GaOF (Pmn21, no. 31) was studied in strained cells' stresses (r²SCAN), where its longitudinal (P-wave) modulus fed into AMSET equals 228 GPa.